Simulation summary

tetragonal CuBe2GaS4 (space group I-42m)
functional: r²SCAN
elastic constant (C11): 137 GPa
elastic constant (C12): 66.7 GPa
elastic constant (C13): 70.2 GPa
elastic constant (C33): 143 GPa
elastic constant (C44): 68.5 GPa
elastic constant (C66): 65.9 GPa